First-principles data

With r2SCAN+U, we obtain for KPbFeOF6 [P2_1/m, #11] a net magnetic moment μ of 0.00 μB/atom.
With r2SCAN with HSE06 band edges, we obtain for a Cl substitutional on O in mazorite (barium orthophosphate) (6c position, (x, y, z) = (0, 0, 0.33), growth chemical potentials minimizing the defect's E_form) (remark: further charges may be stable) a formation energy (charge +1, Fermi level at VBM) of -1.10 eV.